First-principles data

At the HSE06 ΔSCF on r²SCAN+rVV10 geometries level, a surface N atom (bonded to 2 H and Si, and to Ti of the adsorbate; donating an H bond to N; 0.1 Å above the adsorbate-free surface's top heavy atom) beside intact adsorbed Ti(OiPr)4 on β-Si3N4(0001) slab terminated by 6.0 NH2 and 6.0 NH per square nanometer of surface (coverage 0.67 per nm²) (remark: its lab check passed, but had no case like this) shows a N 1s core-electron binding energy (CEBE) from the adsorbate-free substrate's vacuum level on a scale anchored to one measured line of 402.31 eV and a N 1s CLS relative to the substrate component of 1.88 eV.